Ga2IrNiLa (space group P4/nmm); r2SCAN; quadrupole coupling size (Ni): 8.40 MHz; highest NQR line (Ni): 4.20 MHz
ReHCl6 (space group P-1); r²SCAN+rVV10 shifted to the HSE06 gap; calculated onset above band gap: 0.08 eV; onset of direct absorption at 10 per μm: 1.41 eV; direct absorption at 589 nm: 2.6 per μm; efficiency of an ideal solar cell 0.5 μm thick by direct absorption: 28.0 %
ThIrGa (space group P-62m); r2SCAN; mean interband ε2 from 800 to 2500 nm: 39
GaFeTi2 (space group P4/mmm); r2SCAN; states at the Fermi level: 0.46 per eV per atom
ReScRa2O6 (space group Fm-3m); r2SCAN; electrons per atom (filled shells, Sc 3d): 1.3; band centre from the Fermi level (filled shells, Sc 3d): -4.59 eV; electrons per atom (filled shells, Re 5d): 4.4; band centre from the Fermi level (filled shells, Re 5d): -4.86 eV; electrons per atom (filled shells, O 2p): 5.1; band centre from the Fermi level (filled shells, O 2p): -4.31 eV
AuTi4C2 (space group Cmcm); r2SCAN; mean Bader charge (Ti): 1.49 e; mean Bader charge (Au): -1.89 e; mean Bader charge (C): -2.05 e
CrBaCsF6 (space group Imma); r²SCAN+U shifted to the HSE06 gap; onset of direct absorption at 1 per μm: 5.20 eV; calculated onset above band gap: 0.51 eV; onset of direct absorption at 10 per μm: 8.54 eV; direct absorption at 589 nm: 0.00 per μm; efficiency of an ideal solar cell 0.5 μm thick by direct absorption: 0.0 %
OsAmBa2O6 (space group Fm-3m); r2SCAN; wavelength (dip in reflectance): 610 nm; reflectance (dip in reflectance): 8 %